DFT results

CuPt-ordered InGaP2 (R3m), (11-20) surface, 6.0 Å film by HSE06@PBE → calculated band gap Eg 1.1 eV; vs expt.: bulk InGaP2 (CuPt-ordered, R3m): band gap = 1.8 eV (298 K, spontaneously ordered sample, approximate value)
Ag2NiSn intermetallic (Pmn21), (100) surface, d_slab = 9.1 Å by r2SCAN → calculated band gap Eg 0.0 eV
thallium oxide (Tl2O) (R-3m) by HSE03 → calculated band gap Eg 0.9 eV
MoSeTe (Pm), isolated sheet, 2L by optB88-vdW → calculated band gap Eg 0.0 eV